DFT results

AgHg2GaS4 [I-42m], (101) surface, ending in half a plane of Ag over S, from the bulk band edges by DFT-r2SCAN => electron affinity 5.39 eV